First-principles data

Crystal & Symmetry & Case & Functional & Free-carrier plasma energy [eV] \\
\hline
HfTi3N (hafnium titanium nitride) & Pmn21, no. 31 & - & r2SCAN+rVV10, from the optical spectrum & 1.91 \\
Lu5Co2B6 & R-3m & - & r2SCAN, from the optical spectrum & 2.05 \\
Mg6GaGe2 & Immm & wavelength: 1240, thickness: 10 & r2SCAN+rVV10, from the optical spectrum & 3.31 \\
Y2Co2In intermetallic & Cmmm, no. 65 & - & r2SCAN, from the optical spectrum & 3.06 \\
IrAl5 & I4/mcm & wavelength: 633, thickness: 10 & r2SCAN, from the optical spectrum & 2.60 \\
Tb4GeTe3 & Cmmm, no. 65 & - & r2SCAN, from the optical spectrum & 3.57 \\
Ba2InO (barium indium oxide) & Cmcm, no. 63 & - & r2SCAN+rVV10, from the optical spectrum & 2.54 \\
Ag3O (silver oxide) & P-31m, no. 162 & wavelength: 633, thickness: 10 & PBEsol, from the optical spectrum & 2.45 \\
RhCuGa2 intermetallic & Cmme, no. 67 & - & r2SCAN, from the optical spectrum & 2.28 \\
Ho3SnTe2 (holmium tin telluride) & C2/m, no. 12 & - & r2SCAN, from the optical spectrum & 3.86 \\
CaNiRuB2 (calcium nickel ruthenium boride) & C2/c, no. 15 & - & r2SCAN, from the optical spectrum & 3.38 \\
BaPtGe3 (barium platinum germanide) & I4mm, no. 107 & - & r2SCAN, from the optical spectrum & 4.67 \\
TiW5 intermetallic & Cmmm, no. 65 & - & r2SCAN+D4, from the optical spectrum & 6.34 \\
Au4Si & I-42m & - & r2SCAN, from the optical spectrum & 3.54 \\
GaNb3N4 (gallium niobium nitride) & Pm-3m, no. 221 & - & r2SCAN, from the optical spectrum & 7.26 \\
PaZrTc2 intermetallic & P21/m, no. 11 & - & r2SCAN, from the optical spectrum & 2.98 \\